Simulation summary

## ZrPtS4 (C2/m)
HSE06 results
theoretical direct band gap: 1.692 eV

## ordered Si₀.₅Ge₀.₅ (P3m1), uniaxial strain ∥ [0001]: -1%
HSE06 results
theoretical direct band gap: 1.480 eV

## In₂Ga₃AlAs₆ (P1), +1.2% isotropic strain within the (001) plane
r2SCAN results
theoretical direct band gap: 0.600 eV

## Si7Ge (P-43m)
GW (G₀W₀@PBE) results
theoretical direct band gap: 0.852 eV